Within ωB97M-V//r²SCAN+rVV10, CoCp(CO)2 adsorbed on a free monolayer of h-BN (molecularly adsorbed at 0.74 per nm²) (remark: not checked against measurements) is found to have an adsorption energy (negative if bound) of -0.58 eV.